Computed values

SrCaZnP2 (space group Cmc21) / vdW-DF / orientationally averaged effective hole mass (harmonic average): 0.359 m₀
Ga2GeIn2O8 (space group C2/m), -1% equibiaxial strain in (001) / PBEsol+D3 (remark: doubtful) / orientationally averaged effective hole mass (harmonic average): 3.556 m₀
half-Heusler HfPbPt (space group F-43m) / vdW-DF3-opt2 / orientationally averaged effective hole mass (harmonic average): 0.236 m₀ / shear modulus (VRH average): 55.24 GPa / Young's modulus (Voigt–Reuss–Hill average): 145.8 GPa / C11: 197.2 GPa / C12: 103.0 GPa
C26H10F2N4S2 (space group P-1), at 4 GPa / HLE17 / orientationally averaged effective hole mass (harmonic average): 1.307 m₀
F4La2SrTe2 (space group I4/mmm) / DFT (r2SCAN) / orientationally averaged effective hole mass (harmonic average): 0.466 m₀ / shear modulus (VRH average): 38.75 GPa / Young's modulus (Voigt–Reuss–Hill average): 98.31 GPa / C11: 125.4 GPa / C12: 50.90 GPa
ordered ZnSe0.125Te0.875 (space group Pmm2) / DFT (PBEsol) / orientationally averaged effective hole mass (harmonic average): 0.206 m₀ / shear modulus (VRH average): 24.58 GPa / Young's modulus (Voigt–Reuss–Hill average): 63.66 GPa / Hill-averaged Poisson ratio: 0.295 / longitudinal wave velocity of the polycrystalline aggregate: 3.848 km s⁻¹
Kr (space group P63/mmc) / HSE06+D3 (remark: doubtful) / orientationally averaged effective hole mass (harmonic average): 2.977 m₀
PbSe6Zn5 (space group P3m1) / DFT-LDA / orientationally averaged effective hole mass (harmonic average): 0.407 m₀
Li2O (space group Pnma) / mBJ (remark: doubtful) / orientationally averaged effective hole mass (harmonic average): 1.905 m₀
C6H12N2S4 (space group P-1), at 2 GPa / mTASK (remark: doubtful) / orientationally averaged effective hole mass (harmonic average): 1.865 m₀
AgSSeY (space group P21) / mTASK / orientationally averaged effective hole mass (harmonic average): 0.598 m₀
C10H10Cl2CdN6O2 (space group P-1), -1.2% equibiaxial strain in (001) / r²SCAN+D3(BJ) (remark: doubtful) / orientationally averaged effective hole mass (harmonic average): 2.205 m₀
HfO2 (space group Pmn21), +3.38% shear strain between [100] and [010] / DFT-LDA (remark: doubtful) / orientationally averaged effective hole mass (harmonic average): 3.372 m₀
AlCrF6 (space group R-3) / WC (remark: doubtful) / orientationally averaged effective hole mass (harmonic average): 6.083 m₀
O6SiSnZn2 (space group R3) / DFT (r2SCAN) / orientationally averaged effective hole mass (harmonic average): 2.499 m₀
alpha-CdO4U, +4.5% equibiaxial strain in (0001) / DFT-LDA / orientationally averaged effective hole mass (harmonic average): 2.350 m₀